First-principles data

formula & space group & functional & rigidity modulus [GPa] & Young modulus [GPa] & Poisson's ratio σ & density ρ [g/cm3] & bulk modulus [GPa] & universal anisotropy index A^U \\
\hline
monoclinic SnBiAg$_{2}$Te$_{4}$ & P2/m, No. 10 & r²SCAN+rVV10 & 23.8 & 62.8 & 0.32 & 7.78 & 57.7 & 0.68 \\
monoclinic CuHf$_{3}$Si$_{3}$ & C2/m, No. 12 & r²SCAN & 102 & 253 & 0.24 & 10.1 & 163 & 0.29 \\
trigonal V$_{8}$Nb$_{3}$Hf & P3m1, No. 156 & r²SCAN & 23.9 & 68.9 & 0.44 & 7.82 & 184 & 0.28 \\
tetragonal AgPd$_{12}$Mn$_{3}$ & P4/mmm, No. 123 & r²SCAN & 53.0 & 143 & 0.35 & 10.7 & 161 & 1.3 \\